Computed values

Σ53 (6-41)[11-2] symmetric tilt grain boundary in fcc Ir by DFT (PBEsol) (remark: the same calculation in r2SCAN missed its lab check) -> grain boundary energy 1.974 J/m²
Σ19 (532)[-111] symmetric tilt grain boundary in rock-salt TiN by DFT (PBEsol) (remark: not checked against measurements) -> grain boundary energy 2.732 J/m²
the Σ3 (33-1)/(1 1 13)[1-10] asymmetric tilt grain boundary in fcc Cu by DFT (PBEsol) (remark: the same calculation in r2SCAN missed its lab check) -> grain boundary energy 0.594 J/m²
Σ53 (6-41)[11-2] symmetric tilt grain boundary in fcc Rh by r2SCAN meta-GGA (remark: this method missed its lab check) -> grain boundary energy 1.498 J/m², excess volume per area 0.30 Å
twin boundary on (132) in C54 TiSi2, axes labelled so that a < b < c by r2SCAN meta-GGA (remark: not checked against measurements) -> grain boundary energy 1.065 J/m², excess volume per area 0.17 Å
the Σ43 (335)[1-10] symmetric tilt grain boundary in rock-salt MgO by HSE06 hybrid DFT (remark: not checked against measurements) -> grain boundary energy 2.446 J/m²
symmetrical [1-10] tilt boundary on the (337) plane (Σ = 67) in f.c.c. aluminum by RPBE (remark: the same calculation in r2SCAN missed its lab check; a lower structure may exist; may depend on the cell's size) -> grain boundary energy 0.347 J/m²
37° (-1 -1 2 1)/(-1 1 0 0) asymmetric GB in hcp Ru by DFT (PBEsol) (remark: not checked against measurements) -> grain boundary energy 2.43 J/m²
the Σ3 (11-1)/(-1-15)[1-10] asymmetric tilt grain boundary in CsCl-type NiAl by RPBE (remark: not checked against measurements) -> grain boundary energy 0.512 J/m²
the (21-31) twin boundary in hcp Os by r2SCAN meta-GGA (remark: this method missed its lab check) -> grain boundary energy 2.339 J/m², excess volume per area 0.33 Å
the asymmetric 78.6° tilt grain boundary about [110], (0 0 1)/(-7 7 2) in CsCl-type RuAl by r2SCAN meta-GGA (remark: not checked against measurements) -> grain boundary energy 1.69 J/m²
Σ15 (5-12)[11-2] symmetric tilt grain boundary in fluorite NiSi2 by r2SCAN meta-GGA (remark: not checked against measurements) -> grain boundary energy 1.044 J/m², excess volume per area 0.33 Å
(211) twinning boundary in β-phase Sn by DFT (PBEsol) (remark: the same calculation in r2SCAN missed its lab check; a lower structure may exist; may depend on the cell's size; sensitive to the k-points) -> grain boundary energy 0.124 J/m²
asymmetric 46.8° grain boundary (1 -12 8)/(14 -3 2) (Σ19) in bcc Mo by RPBE (remark: not checked against measurements) -> grain boundary energy 2.06 J/m²
Σ83 (119)[1-10] symmetric tilt grain boundary in rock-salt HfN by RPBE (remark: not checked against measurements; may depend on the cell's size) -> grain boundary energy 1.550 J/m²
Σ5 (430)/(100)[001] asymmetric tilt grain boundary in diamond-cubic C by r2SCAN meta-GGA (remark: not checked against measurements) -> grain boundary energy 2.986 J/m², excess volume per area 0.11 Å
(111)[1-10] symmetrical tilt grain boundary in C11b WSi2 by RPBE (remark: not checked against measurements) -> grain boundary energy 1.784 J/m²
(10-12)[1-210] STGB in hcp Ti by r2SCAN meta-GGA (remark: this method missed its lab check) -> grain boundary energy 0.379 J/m², excess volume per area -0.05 Å
β-Ga2O3 twin boundary with twin plane (201) by r2SCAN meta-GGA (remark: not checked against measurements; may depend on the cell's size) -> grain boundary energy 1.053 J/m², excess volume per area 0.26 Å
(10-15) twin boundary of WC (WC structure) by DFT (PBEsol) (remark: not checked against measurements; a lower structure may exist) -> grain boundary energy 3.440 J/m²
the Σ13 (31-40)[0001] symmetric tilt grain boundary in hcp Hf by RPBE (remark: the same calculation in r2SCAN missed its lab check; may depend on the cell's size; the boundary is a wide layer) -> grain boundary energy 0.742 J/m²
asymmetric 96° grain boundary (1 -13 4)/(-1 5 5) in C49 ZrSi2 by DFT (PBEsol) (remark: not checked against measurements) -> grain boundary energy 1.01 J/m²
asymmetric 68° grain boundary (6 1 -13)/(-6 5 -7) in D022 Al3Ti by DFT (PBEsol) (remark: not checked against measurements) -> grain boundary energy 1.37 J/m²
rutile SnO2 STGB with boundary plane (101) and tilt axis [010] by RPA (remark: not checked against measurements; a coarse k-mesh) -> grain boundary energy 0.132 J/m²